Calculated properties

| crystal | system | theory | remark | TS energy (relative to the isolated molecule and bare glass) [eV] |
|---|---|---|---|---|
| a-Hf2Si2O5N2 | reaction Si-N + HCl → Si-Cl + H-N of one molecule with one Si-N bond, at one 1.7 Å bond picked for a low transition state, with the attacked Si bonded to 3 O and 1 N, and the leaving N to 2 Si and 2 Hf at angles of 88°, 121° and 142° to the bond | r²SCAN on r²SCAN+rVV10 geometries | barely checked against measurements; a learned potential made the glass; probably about 0.2 eV too low, to judge by coupled cluster on molecules; the search is unsure in glasses with a metal; the highest of 2 saddles; the attacked bond doesn't fully break | 1.13 |